First-principles data

Within r2SCAN+rVV10, BaIn2Te4 (space group I4/m) is found to have an electron density of states mass of 0.35 m_e, an effective density of conduction states at 300 K of 5.3e+18 per cm³, a distance to the next conduction band of 1.64 eV, a hole mass of 0.63 m_e, a hole density of states mass of 1.0 m_e and an effective density of valence states at 300 K of 2.7e+19 per cm³.

Within r²SCAN, sodium magnesium neptunium oxide (Na3Mg2NpO6) (space group C2/m) is found to have an electron density of states mass of 5.6 m_e, an effective density of conduction states at 300 K of 3.4e+20 per cm³, a distance to the next conduction band of its spin of 0.04 eV, a distance to the conduction bottom of the other spin of 0.51 eV, a hole mass of 29 m_e and a hole density of states mass of 12 m_e.

Within r²SCAN, zinc indium gallium oxide (Zn3InGaO6) (space group R3m) is found to have an electron density of states mass of 0.22 m_e, an effective density of conduction states at 300 K of 2.7e+18 per cm³, a distance to the next conduction band of 1.56 eV, a hole mass of 2.2 m_e, a hole density of states mass of 4.2 m_e and an effective density of valence states at 300 K of 2.2e+20 per cm³.

Within r²SCAN, RbY(SO4)2 (space group P-3) is found to have an electron density of states mass of 3.2 m_e, an effective density of conduction states at 300 K of 1.5e+20 per cm³, a distance to the next conduction band of 0.13 eV, a hole mass of 10 m_e, a hole density of states mass of 19 m_e and an effective density of valence states at 300 K of 2.1e+21 per cm³.

strontium lead selenide (Sr5PbSe6) (space group C2/m) was studied in r2SCAN+rVV10, where its electron density of states mass equals 0.97 m_e, its effective density of conduction states at 300 K equals 2.4e+19 per cm³, its distance to the next conduction band equals 0.54 eV, its hole mass equals 3.6 m_e, its hole density of states mass equals 6.9 m_e and its effective density of valence states at 300 K equals 4.5e+20 per cm³.

Within r2SCAN+rVV10, C10H16Cl2N4 (space group C2/c) is found to have an electron density of states mass of 8.6 m_e, an effective density of conduction states at 300 K of 6.3e+20 per cm³, a distance to the next conduction band of 0.00 eV, a hole mass of 3.5 m_e, a hole density of states mass of 8.0 m_e and an effective density of valence states at 300 K of 5.7e+20 per cm³.

rubidium beryllium phosphate (space group Pna2_1) was studied in r²SCAN, where its electron density of states mass equals 0.52 m_e, its effective density of conduction states at 300 K equals 9.5e+18 per cm³, its distance to the next conduction band equals 1.35 eV, its hole mass equals 4.0 m_e, its hole density of states mass equals 5.2 m_e and its effective density of valence states at 300 K equals 3e+20 per cm³.

Within r²SCAN, magnesium zinc indium fluoride (MgZnIn2F6) (space group Fm-3m) is found to have an electron density of states mass of 1.1 m_e, an effective density of conduction states at 300 K of 2.8e+19 per cm³, a distance to the next conduction band of 1.31 eV, a hole mass of 1.6 m_e, a hole density of states mass of 3.6 m_e and an effective density of valence states at 300 K of 1.7e+20 per cm³.

chromium titanium oxide (Cr2Ti2O7) (space group C2/m) was studied in r2SCAN+U, where its electron density of states mass equals 2.6 m_e, its effective density of conduction states at 300 K equals 1e+20 per cm³, its distance to the next conduction band of its spin equals 0.35 eV, its hole mass equals 3.1 m_e, its hole density of states mass equals 3.9 m_e and its effective density of valence states at 300 K equals 1.9e+20 per cm³.

Eu2GeS4 (space group P21) was studied in r²SCAN, where its electron density of states mass equals 0.54 m_e, its effective density of conduction states at 300 K equals 1e+19 per cm³, its distance to the next conduction band of its spin equals 0.12 eV, its distance to the conduction bottom of the other spin equals 0.26 eV, its hole density of states mass equals 33 m_e and its effective density of valence states at 300 K equals 4.8e+21 per cm³.

Within r²SCAN, Rb4U5O16Cl2 (space group P2_1/c) is found to have an electron density of states mass of 25 m_e, an effective density of conduction states at 300 K of 3.2e+21 per cm³, a distance to the next conduction band of 0.00 eV, a hole mass of 7.3 m_e, a hole density of states mass of 6.2 m_e and an effective density of valence states at 300 K of 3.9e+20 per cm³.

Within r2SCAN+U, rubidium gallium vanadium fluoride (Rb2GaVF6) (space group R-3m) is found to have an electron density of states mass of 16 m_e, an effective density of conduction states at 300 K of 1.7e+21 per cm³, a distance to the next conduction band of its spin of 1.75 eV, a distance to the conduction bottom of the other spin of 1.20 eV, a hole mass of 47 m_e and a hole density of states mass of 21 m_e.

Na2CeGeSe4 (space group P2/m) was studied in r2SCAN+rVV10, where its electron density of states mass equals 26 m_e, its effective density of conduction states at 300 K equals 3.4e+21 per cm³, its distance to the next conduction band equals 0.00 eV, its hole mass equals 1.0 m_e, its hole density of states mass equals 4.2 m_e and its effective density of valence states at 300 K equals 2.2e+20 per cm³.

Within r²SCAN, monoclinic samarium oxymolybdate is found to have an electron density of states mass of 11 m_e, an effective density of conduction states at 300 K of 9.7e+20 per cm³, a distance to the next conduction band of 0.00 eV, a hole mass of 2.5 m_e, a hole density of states mass of 5.9 m_e and an effective density of valence states at 300 K of 3.6e+20 per cm³.

Within r²SCAN, sodium vanadium technetium sulfide (NaVTcS3) (space group P-1) is found to have an electron density of states mass of 1.9 m_e, an effective density of conduction states at 300 K of 6.4e+19 per cm³, a distance to the next conduction band of its spin of 0.31 eV, a hole mass of 2.9 m_e, a hole density of states mass of 6.3 m_e and an effective density of valence states at 300 K of 3.9e+20 per cm³.

Within r²SCAN, rubidium copper vanadium sulfide (RbCu2VS4) (space group Ama2) is found to have an electron density of states mass of 7.1 m_e, an effective density of conduction states at 300 K of 4.7e+20 per cm³, a distance to the next conduction band of 0.00 eV, a hole mass of 1.9 m_e, a hole density of states mass of 2.9 m_e and an effective density of valence states at 300 K of 1.2e+20 per cm³.

Within r²SCAN, Li2CoGeS4 (space group Pc) is found to have an electron density of states mass of 4.4 m_e, an effective density of conduction states at 300 K of 2.3e+20 per cm³, a distance to the next conduction band of its spin of 0.00 eV, a hole mass of 7.2 m_e, a hole density of states mass of 4.6 m_e and an effective density of valence states at 300 K of 2.5e+20 per cm³.

scandium zirconate (space group P-1) was studied in r²SCAN, where its electron density of states mass equals 5.9 m_e, its effective density of conduction states at 300 K equals 3.6e+20 per cm³, its distance to the next conduction band equals 0.00 eV, its hole mass equals 4.7 m_e, its hole density of states mass equals 9.6 m_e and its effective density of valence states at 300 K equals 7.4e+20 per cm³.

Within r2SCAN+rVV10, cesium rubidium sodium antimonide (CsRbNaSb) (space group P-3m1) is found to have an electron density of states mass of 0.18 m_e, an effective density of conduction states at 300 K of 2e+18 per cm³, a distance to the next conduction band of 1.66 eV, a hole mass of 2.8 m_e, a hole density of states mass of 5.2 m_e and an effective density of valence states at 300 K of 2.9e+20 per cm³.

strontium zinc molybdenum oxide (Sr2ZnMoO6) (space group C2/m) was studied in r²SCAN, where its electron density of states mass equals 2.7 m_e, its effective density of conduction states at 300 K equals 1.1e+20 per cm³, its distance to the next conduction band equals 0.41 eV, its hole mass equals 1.0 m_e, its hole density of states mass equals 3.6 m_e and its effective density of valence states at 300 K equals 1.7e+20 per cm³.

AlP2O6F (space group C2/c) was studied in r²SCAN, where its electron density of states mass equals 0.54 m_e, its effective density of conduction states at 300 K equals 9.8e+18 per cm³, its distance to the next conduction band equals 1.73 eV, its hole mass equals 2.6 m_e, its hole density of states mass equals 5.0 m_e and its effective density of valence states at 300 K equals 2.8e+20 per cm³.

Within r2SCAN+rVV10, InAt (space group Cmcm) is found to have an electron density of states mass of 0.28 m_e, an effective density of conduction states at 300 K of 3.7e+18 per cm³, a distance to the next conduction band of 1.11 eV, a hole mass of 0.23 m_e, a hole density of states mass of 0.48 m_e and an effective density of valence states at 300 K of 8.3e+18 per cm³.

Within r2SCAN+rVV10, C16H16Cl2GaNO3 (space group P-1) is found to have an electron density of states mass of 7.3 m_e, an effective density of conduction states at 300 K of 5e+20 per cm³, a distance to the next conduction band of 0.23 eV, a hole mass of 24 m_e, a hole density of states mass of 10 m_e and an effective density of valence states at 300 K of 8.2e+20 per cm³.

Within r2SCAN+rVV10, K3BiAs6Se12 (space group P-3) is found to have an electron density of states mass of 0.56 m_e, an effective density of conduction states at 300 K of 1.1e+19 per cm³, a distance to the next conduction band of 0.07 eV, a hole mass of 1.3 m_e, a hole density of states mass of 1.9 m_e and an effective density of valence states at 300 K of 6.4e+19 per cm³.

Within r2SCAN+rVV10, KLi(NH2)2 (space group Pnma) is found to have an electron density of states mass of 0.51 m_e, an effective density of conduction states at 300 K of 9.1e+18 per cm³, a distance to the next conduction band of 0.82 eV, a hole mass of 2.4 m_e, a hole density of states mass of 5.7 m_e and an effective density of valence states at 300 K of 3.4e+20 per cm³.

Within r²SCAN, ordered In0.5Ga0.5F2 (space group C2/c) is found to have an electron density of states mass of 0.54 m_e, an effective density of conduction states at 300 K of 9.8e+18 per cm³, a distance to the next conduction band of 0.90 eV, a hole mass of 1.0 m_e, a hole density of states mass of 1.6 m_e and an effective density of valence states at 300 K of 5.2e+19 per cm³.

CsKZn2Sb2 (space group P-3m1) was studied in r2SCAN+rVV10, where its electron density of states mass equals 1.1 m_e, its effective density of conduction states at 300 K equals 2.7e+19 per cm³, its distance to the next conduction band equals 0.07 eV, its hole mass equals 0.35 m_e, its hole density of states mass equals 0.93 m_e and its effective density of valence states at 300 K equals 2.3e+19 per cm³.

Within r2SCAN+rVV10, ammonium hexachloroplatinate(IV) (space group Fm-3m) is found to have an electron density of states mass of 1.3 m_e, an effective density of conduction states at 300 K of 3.8e+19 per cm³, a distance to the next conduction band of 0.94 eV, a hole mass of 2.7 m_e, a hole density of states mass of 12 m_e and an effective density of valence states at 300 K of 1.1e+21 per cm³.

Within r²SCAN, Mg5Si2O8F2 (space group P21/c) is found to have an electron density of states mass of 0.45 m_e, an effective density of conduction states at 300 K of 7.5e+18 per cm³, a distance to the next conduction band of 1.73 eV, a hole mass of 4.5 m_e, a hole density of states mass of 5.9 m_e and an effective density of valence states at 300 K of 3.6e+20 per cm³.

Within r²SCAN, Cu2BeSiSe4 (space group I-42m) is found to have an electron density of states mass of 0.67 m_e, an effective density of conduction states at 300 K of 1.4e+19 per cm³, a distance to the next conduction band of 0.54 eV, a hole mass of 0.65 m_e, a hole density of states mass of 1.4 m_e and an effective density of valence states at 300 K of 4.2e+19 per cm³.

Within r2SCAN+rVV10, Rb2CdGeCl6 (space group Fm-3m) is found to have an electron density of states mass of 0.79 m_e, an effective density of conduction states at 300 K of 1.8e+19 per cm³, a distance to the next conduction band of 2.59 eV, a hole mass of 0.61 m_e, a hole density of states mass of 2.0 m_e and an effective density of valence states at 300 K of 7.2e+19 per cm³.

Within r²SCAN, CoCr2SeS3 (space group Imm2) is found to have an electron density of states mass of 3.3 m_e, an effective density of conduction states at 300 K of 1.5e+20 per cm³, a distance to the next conduction band of its spin of 0.00 eV, a distance to the conduction bottom of the other spin of 0.46 eV, a hole mass of 0.73 m_e and a hole density of states mass of 1.0 m_e.